First-principles data

Q: What does HSE06 on r²SCAN geometries give for an O atom (bonded to 2 In and 1 Ga; to 3 In and 1 Ga without the defect; 2.30 Å from the defect) at an O vacancy (charge +2; the missing O was bonded to 2 In, 1 Ga and 1 Zn; nearest metals In at 2.3 Å, Zn at 2.5 Å, In at 3.0 Å, Ga at 3.3 Å and Ga at 3.4 Å) in InGaZnO<sub>4</sub> (amorphous, quench rate = 270 K/ps) (remark: such values missed their lab check; a learned potential made the glass; includes a lasting rearrangement of the glass)?
A: The quadrupole coupling C_Q of ¹⁷O is -4.50 MHz.